{"compound": "Au2Co8Zn3", "space_group": "I-43m, cubic", "method": "DFT-PBE", "ΔE_f [eV/atom]": 0.12}
{"compound": "ilmenite-type ZnSiO3", "space_group": "R-3", "method": "DFT-PBEsol", "calculated electronic band gap [eV]": 3.90}
{"compound": "Ruddlesden–Popper Sr3Ti2O7", "space_group": "I4/mmm", "method": "DFT-PBEsol", "calculated electronic band gap [eV]": 1.89, "observed": "band gap = 3.2 eV (layered perovskite)"}
{"compound": "Nb3Mo3PtAl", "space_group": "R3", "system": "+1% uniaxial strain along [0001]", "method": "DFT-PBE", "cell parameter a [angstrom]": 7.180, "c [angstrom]": 8.866, "calculated density [g cm⁻³]": 9.926, "⟨d_NN⟩ [angstrom]": 2.598, "shortest Mo–neighbor distance in the first coordination shell [angstrom]": 2.525, "longest Mo bond length in the first coordination shell [angstrom]": 3.151}
{"compound": "MoSe4W", "system": "two-dimensional (2D) nanosheet, +3.6% in-plane uniaxial strain perpendicular to the shortest lattice vector, other dimensions fixed", "method": "DFT-HSE06", "IP [eV]": 5.68}
{"compound": "O6PbSn2Sr", "space_group": "I-42m, tetragonal", "method": "LAK", "remark": "doubtful: it includes the strain energy of another functional's geometry", "ΔE_f [eV/atom]": -2.16}
{"compound": "B2GaN4Sc", "space_group": "Amm2, orthorhombic", "method": "HSE03", "calculated smallest valence-to-conduction band gap at the same k-point [eV]": 2.983}
{"compound": "MoO6W", "space_group": "P2_1/m, monoclinic", "system": "-1% (001) biaxial strain", "method": "rVV10", "harmonic average of the effective mass of holes over crystal directions [mₑ]": 1.717, "E_strain [meV atom⁻¹]": 2.284, "mean in-plane stress σ_∥ (positive = tensile) [GPa]": -2.886}
{"compound": "Mg2O3Zn", "space_group": "Pmmm, orthorhombic", "system": "external pressure of 3 GPa", "method": "DFT-PBEsol", "longest O bond length in the first coordination shell [angstrom]": 2.122, "change in cell volume [%]": -1.694}
{"compound": "HfZrO4", "space_group": "P-4m2", "system": "+1.12% shear strain between [110] and [001]", "method": "DFT-PBE", "m_e* [mₑ]": 0.91}
{"compound": "HfTe2", "space_group": "P-3m1, trigonal", "system": "+2% (0001) biaxial strain", "method": "PBE+D3(BJ)", "cell parameter a [angstrom]": 3.966, "c [angstrom]": 6.508, "calculated density [g cm⁻³]": 8.123, "⟨d_NN⟩ [angstrom]": 2.886, "shortest Te–neighbor distance in the first coordination shell [angstrom]": 2.886, "longest Te bond length in the first coordination shell [angstrom]": 2.886, "observed": "unstrained HfTe2 (1T, P-3m1): a = 3.95, c = 6.69 Å"}
{"compound": "C2NbTi", "space_group": "P4/mmm, tetragonal", "system": "+1.5% (001) biaxial strain", "method": "SevenNet-l3i5 (machine-learned potential)", "mean atomic volume [Å³ per atom]": 11.2}